Simulation summary

formula & symmetry & case & theory & result \\
\hline
SbRhF6 & R-3 & - & N12 & one-third of the trace of the high-frequency dielectric tensor 4.295; long-wavelength index of refraction (isotropic average) 2.072 \\
3R-MoS2 & #160 & +3% strain along [11-20], no Poisson relaxation & r2SCAN+D3(BJ) & lowest q = 0 optical phonon frequency ν_opt (minus sign if imaginary) 281.6 1/cm \\